crystal & symmetry & case & functional & remark & result \\
\hline
tetragonal ScPd₄Au₄ & I4/mmm & - & r2SCAN & - & electric field gradient (EFG) Vzz at gold nuclei -11.1 ×10²¹ V/m²; asymmetry parameter of the electric field gradient at Au 0.12; Au NQCC (absolute value) 146 MHz; frequency of the uppermost Au NQR line 73.4 MHz \\
triclinic FeV₄O₁₂ & P1 & - & r²SCAN+U & - & ΔE_hull 106 meV/atom \\
Sr4Ir2Ga3 & C2/m & - & r2SCAN & - & electric field gradient (EFG) Vzz at iridium nuclei -17.6 ×10²¹ V/m²; asymmetry parameter of the electric field gradient at Ir 0.98; Ir NQCC (absolute value) 347 MHz; frequency of the uppermost Ir NQR line 200 MHz \\
orthorhombic SrCaPdPt & Amm2 & - & r2SCAN & - & electric field gradient (EFG) Vzz at platinum nuclei -15.2 ×10²¹ V/m²; asymmetry parameter of the electric field gradient at Pt 0.96 \\
double perovskite Ca₂GaTaO₆ & - & hole carriers & HSE06 + SOC & The holes are so heavy that they may hop rather than move in bands, which the calculation assumes & 900 K Seebeck coefficient when doped to 1e+18 carriers per cubic centimeter 932 μV/K; 900 K Seebeck coefficient when doped to 1e+19 carriers per cubic centimeter 734 μV/K; 900 K Seebeck coefficient when doped to 1e+20 carriers per cubic centimeter 535 μV/K; 900 K Seebeck coefficient when doped to 1e+21 carriers per cubic centimeter 339 μV/K \\
tetragonal Pd₅Pt₂Cu & I4/mmm & - & r2SCAN & - & electric field gradient (EFG) Vzz at platinum nuclei -1.55 ×10²¹ V/m²; asymmetry parameter of the electric field gradient at Pt 0.00 \\
monoclinic Y₄IrTe₂S & P2/m & Mössbauer hyperfine parameters of 193Ir & r²SCAN+rVV10 & - & ΔEQ(Ir) -4.50 mm/s; electric field gradient (EFG) Vzz at iridium nuclei -28.8 ×10²¹ V/m²; asymmetry parameter of the electric field gradient at Ir 0.29 \\
hexagonal CaPtZn & P6₃/mmc & - & r2SCAN & - & electric field gradient (EFG) Vzz at platinum nuclei 17.4 ×10²¹ V/m²; asymmetry parameter of the electric field gradient at Pt 0.00 \\
tetragonal Zr₂TiAuN & P4/mmm & - & r2SCAN & - & electric field gradient (EFG) Vzz at gold nuclei -8.86 ×10²¹ V/m²; asymmetry parameter of the electric field gradient at Au 0.13; Au NQCC (absolute value) 117 MHz; frequency of the uppermost Au NQR line 58.8 MHz \\
monoclinic ordered Cs₀.₅Li₀.₅OsO₄ & C2/m & - & r2SCAN & - & electric field gradient (EFG) Vzz at osmium nuclei -9.80 ×10²¹ V/m²; asymmetry parameter of the electric field gradient at Os 0.45; Os NQCC (absolute value) 204 MHz; frequency of the uppermost Os NQR line 105 MHz \\
SrLaGaO4 & I4mm & Mg on Ga's site, in the growth that favours it most & r²SCAN with HSE06 band edges & - & midgap formation energy -0.34 eV \\
amorphous Sr0.7Ga0.3O1.15 on Ge & - & - & r2SCAN & a learned potential made the glass; this method failed its lab check & density ρ of the insulating film 4.501 g cm⁻³; relative permittivity of the insulating film at optical frequencies 3.197 \\